DFT results

crystal  symmetry  functional  450 nm reflectance [%]  550 nm reflectance [%]  633 nm reflectance [%]  650 nm reflectance [%]
hexagonal ordered Ba0.5Sr0.5Ga2  P6/mmm  r²SCAN  41  24  51  51